- Fe₂MgO₅ (Cmcm, No. 63): r2SCAN+U electrons per atom (filled shells, Fe 3d) 5.6, band centre from the valence band top (filled shells, Fe 3d) -5.79 eV, electrons per atom (filled shells, O 2p) 5.0, band centre from the valence band top (filled shells, O 2p) -3.15 eV
- YHfPd2 (P4/mmm): r²SCAN (remark: metallic, and in good metals electrons carry most of the heat) bulk over shear modulus 3.74, longitudinal sound speed 4.00 km/s, transverse sound speed 1.78 km/s, mean sound speed 2.01 km/s, Debye temperature 220 K, minimum lattice thermal conductivity 0.57 W/(m K)
- Ga₂RuLa₂ (C2/m, No. 12): r²SCAN reflectance (450 nm) 53 %, reflectance (550 nm) 54 %, reflectance (633 nm) 55 %, reflectance (650 nm) 55 %
- YPS (Pnma, No. 62): r²SCAN mean Bader basin volume (Y) 14.0 Å³, mean Bader basin volume (P) 20.3 Å³, mean Bader basin volume (S) 24.8 Å³